First-principles data

a mean-field microkinetic model on rev-vdW-DF2 (worse than guessing on published processes) gives thermal Ir ALD on Ir(111) with (EtCp)Ir(CHD) as the precursor, HI as the first co-reactant and H2 as the second (doses: 10 Pa for 2 s then 100 Pa for 10 s then 100 Pa for 10 s, with 5 s purges, chd: 1,3-cyclohexadiene) (remark: this model missed its lab check; the model has no sink for the precursor's carbon, so any that stays limits growth; no growth of Ir; that may be false, as this functional puts deposition too far uphill) a net GPC (Ir, 100 °C) of 0.00 atoms/nm² and a net GPC (Ir, 200 °C) of 0.00 atoms/nm².

a mean-field microkinetic model on optB88-vdW//rev-vdW-DF2 (worse than guessing on published processes) predicts that thermal ALD of IrSi on Si-terminated IrSi(011) (axes b < a < c) from Ir(acac)3, then SiHCl3, then H2 (doses: 10 Pa for 2 s then 100 Pa for 10 s then 100 Pa for 10 s, with 5 s purges, acac: acetylacetonate) (remark: this model missed its lab check; growth from the precursor alone may be false; the model has no sink for the precursor's carbon, so any that stays limits growth; some by-products' volatility is assumed; no growth of IrSi, with solid SiO2 favoured; that may be false, as this functional puts deposition too far uphill; not yet steady) has a net GPC (Ir, 200 °C) of 0.014 atoms/nm² and a net GPC (Si, 200 °C) of 0.028 atoms/nm².